First-principles data

r2SCAN+rVV10//rev-vdW-DF2 predicts that CCF adsorbed on Ir(111) (remark: the same calculation in rev-vdW-DF2 missed its lab check) has a ΔE_f (vs. CH4(g), HF(g), H2(g)) of 3.65 eV. one-shot HSE06 on r2SCAN+rVV10 orbitals and geometries gives a vacuum-separated ZrO2 (111) slab containing 5 cation layers and constructed from the monoclinic structure (space group P21/c) (surface peroxide formed by adding 1 O to each face of the 49 Å² cell) (remark: not checked against measurements; the k-mesh can miss a band edge) an ionization energy averaged over both surfaces of 7.46 eV, a mean of the top- and bottom-surface EAs of 2.69 eV and a theoretical electronic band gap (counting any surface states) of 4.77 eV. ωB97M-V//ωB97X-D3(BJ) predicts that the gas-phase reaction HfCl4 + Si(OH)(OSiH3)3 → Hf(OH)Cl3 + SiCl(OSiH3)3 (second reactant: a molecular model of a lone silanol; surface modeled: silica) (remark: another of the model's groups binds in the highest saddle, which may lie too low) has an Eckart-barrier tunneling enhancement factor at the highest saddle point at 100 °C of 1, an Eckart-barrier tunneling enhancement factor at the highest saddle point at 200 °C of 1, an Eckart-barrier tunneling enhancement factor at the highest saddle point at 300 °C of 1 and an Eckart-barrier tunneling enhancement factor at the highest saddle point at 400 °C of 1. r2SCAN+rVV10 predicts that the band of the twist of SiH2 bonded to Cl and Si (one mode per cell) at the reacting site after the step SiH2Cl2(g) → SiH2Cl* + Cl* (at two bonded surface atoms (bare Si and bare Si)) on Si(110) with adsorbed H covering the rest of the surface (simulation cell of 1.3 nm²) (remark: the product may have lower forms) has a vibrational frequency in the harmonic approximation of 714 1/cm and a harmonic wavenumber ν̃ of the deuterated analogue (D instead of H) of 513 1/cm. HSE06-D3//r2SCAN+rVV10 gives Hf(OEt)4 adsorbed on amorphous SiO2 with 4.1 F per nm² (non-dissociative adsorption, θ = 0.69 nm⁻²) (remark: not checked against measurements; one small patch, and a learned potential made the glass; counts from the monomer, though the vapour can be largely dimers; the surface is metastable, as it has a lower form) an E_slab+ads − E_slab − E_ads,free of -1.36 eV. r2SCAN+rVV10 gives single Zn atom on freestanding monolayer h-BN with a tetravacancy (one B and its three nearest neighbours missing) (where the atom settles on the sheet) (remark: this method missed its lab check) a d_⊥ from the sheet mid-plane of 2.45 Å. LAK on r2SCAN geometries gives an O atom (bonded to 2 In, 1 Ga and 1 Zn; 3.07 Å from the defect) at interstitial H (charge +1; as a hydroxyl; nearest metals In at 2.5 Å, Ga at 2.6 Å, Ga at 2.7 Å, Zn at 2.7 Å and In at 3.0 Å) in InGaZnO4 with an amorphous structure (remark: such values missed their lab check; a learned potential made the glass; the sign means little, as η is near 1) a ¹⁷O NMR quadrupolar coupling parameter C_Q of -1.76 MHz. B2GP-PLYP-D3(BJ)//ωB97X-D3(BJ) gives the gas-phase electron-impact dissociative ionization Mo(CO)2(PF3) + e⁻ → PF3⁺ + Mo(CO)2 + 2e⁻ (remark: not checked against measurements; a ground state's spin is unsure) a thermochemical onset at 0 K of 13.94 eV. r2SCAN+rVV10 on rev-vdW-DF2 geometries predicts that an ordered monolayer of the sulfonic acid C18H38O3S (R-SO3H → RSO3* + ½ H2, R = octadecyl) on bare Cu(111) (4.55 molecules per nm², 1 per cell) (remark: not checked against measurements) has an energy of reaction per attached molecule starting from the unfunctionalised substrate and the gas (negative if downhill) of -2.76 eV and a WF of the uncoated surface of 4.96 eV. harmonic transition-state theory on rev-vdW-DF2 predicts that the step in which adsorbed Al(C2H5)2 and adsorbed TiF4 react to give adsorbed Al(C2H5)2F and adsorbed TiF3 on Al-terminated Al3Ti(110) (remark: this method missed its lab check on barriers; further bonds break past the saddle) has a 200 °C forward rate constant per site at unit coverages, log10(k/s⁻¹) of 5.9, a 300 °C forward rate constant per site at unit coverages, log10(k/s⁻¹) of 7.0, a 400 °C forward rate constant per site at unit coverages, log10(k/s⁻¹) of 7.8 and a log10 of the site-normalized backward rate constant in s⁻¹ at unit coverages, 300 °C of 11.8. r2SCAN-D4//PBE0-D3(BJ) predicts that the gas-phase reaction OCHNCO → HCO + NCO (remark: not checked against measurements) has a molar enthalpy of reaction at 298 K of 384.0 kJ mol⁻¹. r2SCAN+rVV10 gives CF2-adsorbed slab of hydroxylated β-Ga2O3(010) with 5.8 terminal OH and 5.8 bridging OH per nm² (non-dissociative adsorption, θ = 0.73 nm⁻²) (remark: at best metastable, as a reacted form is lower in r2SCAN+rVV10; a bond of the surface opens) a Bader net charge on the adsorbed molecule or its fragments of 0.06 e and an adsorption-induced vacuum level shift of 0.00 eV. rev-vdW-DF2//r2SCAN+rVV10 gives the reaction SiH3* → SiH2* + H* (decomposition of an adsorbed fragment; the group's H moves to a surface Si atom that is three or more bonds from its site, and its Si atom bonds to a surface Si atom that is bonded to its site) at the two atoms of one dimer (Si-SiH3 and Si-H) on otherwise clean Si(001)-2×1, with one Ge atom just under the site (2.36 nm² cell) (remark: not checked against measurements; a bare dimer is flat rather than buckled in some state) a ΔE_r (product at best site found) of -0.83 eV. DD-PBE0 on HSE06 geometries gives a Zr dopant on a Si site (ZrSi) in β-silicon nitride [P63/m] (charge -1, spin 1/2, about Cs symmetry, nucleus: Zr with 5 N at 2.02 to 2.70 Å, part of the defect and with the most spin) (remark: not checked against measurements) a ⁹¹Zr nuclear quadrupole coupling constant (NQCC) of -42.3 MHz. LAK on r2SCAN geometries predicts that an In atom (neighbours O at 2.07, 2.12, 2.16, 2.26 and 2.40 Å; nearest metal Ga at 2.85 Å; 2.25 Å from the defect) at an O vacancy (charge +1; the missing O was bonded to 1 In and 2 Ga; nearest metals Ga at 1.8 Å, In at 2.3 Å, Ga at 3.0 Å, Zn at 3.1 Å and Ga at 3.4 Å) in amorphous In-Ga-Zn oxide (In:Ga:Zn = 1:1:2) (remark: not checked against measurements; a learned potential made the glass; it may ionize in a larger cell; the isotropic part lacks core polarization; this form is never the stable one in HSE06) has a ¹¹⁵In Fermi contact hyperfine coupling of 978 MHz, a ¹¹⁵In hyperfine interaction along the principal axis of weakest coupling of 940 MHz, a ¹¹⁵In A-tensor principal value (middle by absolute value) of 944 MHz and a strongest principal hyperfine coupling to the indium-115 nucleus of 1050 MHz. r2SCAN + harmonic transition-state theory gives an O vacancy near the interface of HfO2/SiO2 on Si0.75Ge0.25(001) strained to Si (2.6 Å into the amorphous SiO2 from interface 1, the upper (001) face of Si0.75Ge0.25 against SiO2, total charge +1, reaction: among the atoms of Si-H-Si, a step that breaks Si-H and forms O-H) (remark: one path at one site in one model; a more direct path may be much lower; only H's modes are counted, with one too many at the saddle; no tunnelling; not checked against measurements) a hydrogen/deuterium rate ratio of the forward reaction at 125 °C of 1.4, a hydrogen/deuterium rate ratio of the forward reaction at 400 °C of 1.2, a k_H/k_D for the reverse reaction at 125 °C of 2.7 and a k_H/k_D for the reverse reaction at 400 °C of 1.7. r²SCAN gives the CsCl-type RuAl(110) / NaCl-type TiN(111) (7 atomic planes, N-terminated) / CsCl-type RuAl(110) junction (bottom/middle/top, surface cell ratio 6:10:6, ε_max = 1.6%, in-plane rotation of close-packed rows between adjacent crystals 19° (lower interface), 19° (upper interface)) (remark: an idealized interface) a bottom RuAl net charge per area (Bader partitioning) of 8.1 e/nm², a net Bader charge per unit area of the TiN of -16.1 e/nm² and a net Bader charge per unit area of the upper RuAl of 7.9 e/nm². ωB97M-V//ωB97X-D3(BJ) gives the gas-phase dissociation n-C5H12⁺ → nBu + CH3⁺ (parent molecule: pentane) (remark: not checked against measurements) a dissociation energy (T = 0 K) of 3.51 eV. r2SCAN+rVV10 gives a surface Mo atom (bonded to 10 Mo, and to O of the adsorbate; 0.1 Å above the adsorbate-free surface's top heavy atom; one of 2 alike) beside intact adsorbed iPrOH on clean Mo(110) (at a coverage of 0.89/nm²) a lower end of the Mo–Mo bond-length range of 2.67 Å, a longest Mo-Mo bond distance of 3.18 Å and a surface–adsorbate Mo–O bond length of 2.38 Å. transition-state theory on rev-vdW-DF2//r2SCAN+rVV10 predicts that the reaction C6H6N* + H* → aniline at a full inhibitor layer of aniline (bound by aniline + OH* → C6H6N* + H2O; 2.7 per nm²) on amorphous MoO3 with 4.1 OH/nm² (model of the native oxide on Mo) (supercell area of 1.46 nm²) (remark: r2SCAN+rVV10 missed its lab check on layers' densities and losses; a structure isn't fully relaxed; from a constrained structure, not a true saddle; one patch of a glass that a learned potential made; the loss may only thin the layer; with estimated vibrations) has a lg(r_net / s⁻¹) per site, competing pathways excluded, T = 150 °C of 6.4, a lg(r_net / s⁻¹) per site, competing pathways excluded, T = 250 °C of 7.8, a lg(r_net / s⁻¹) per site, competing pathways excluded, T = 350 °C of 8.7 and a lg(r_net / s⁻¹) per site, competing pathways excluded, T = 450 °C of 9.4. scalar-relativistic r2SCAN gives an isolated pair of neutral Si and Ga atoms (lowest electronic state found) an energy of the HOMO with the atoms 1.1 Å apart of -6.45 eV, an energy of the HOMO with the atoms 1.2 Å apart of -6.19 eV, an energy of the HOMO with the atoms 1.3 Å apart of -5.94 eV, an energy of the HOMO with the atoms 1.4 Å apart of -5.69 eV, an energy of the HOMO with the atoms 1.5 Å apart of -5.47 eV and an energy of the HOMO with the atoms 1.6 Å apart of -5.27 eV. optB88-vdW//rev-vdW-DF2 gives the reaction MoO2Cl2(g) + 10 SiH3Cl(g) → MoSi2(s) + 6 SiCl2(g) + 2 SiO(g) + 15 H2(g) (remark: this method missed its lab check, putting depositions too far uphill) a ΔE_rxn (electronic) of 8.28 eV, a reaction Gibbs energy at 200 °C with all gaseous species at partial pressures of 1 bar of 0.51 eV, a reaction Gibbs energy at 300 °C with all gaseous species at partial pressures of 1 bar of -0.93 eV and a reaction Gibbs energy at 400 °C with all gaseous species at partial pressures of 1 bar of -2.39 eV. r2SCAN+rVV10 predicts that the reaction Al-O + HBr → Al-Br + H-O of one molecule with one Al-O bond in amorphous-phase Al2O3 (prior to adsorption, one representative bond of length 1.74 Å between the Al to be attacked (bound to 4 O) and the leaving O (bound to 3 Al, at 114° and 116° to the bond)) (remark: a learned potential made the glass) has an atoms-in-molecules (AIM) charge on the Al undergoing attack of 2.48 e and a QTAIM charge of the leaving O atom of -1.67 e. LDA predicts that a bilayer of WSSe (S-W-Se from the bottom) on WSe2 sliding from AbA BaB to AbA CbC stacking (sites lettered from the bottom, anions in capitals, strained to a common lattice) (remark: not checked against measurements) has a unit-cell parameter of 3.220 Å, a shift in the vacuum electrostatic potential step, Δ(V_above − V_below) of -14.0 mV, a switchable out-of-plane polarization P_2D (half the absolute change in dipole per area) of 0.062 pC/m, a sliding barrier E_b from the AbA BaB state of 32.97 meV per unit cell, an interlayer slip barrier per unit area from the AbA BaB-stacked structure of 3.672 meV/Å² and an interlayer sliding barrier starting from AbA CbC stacking of 3.41 meV per unit cell.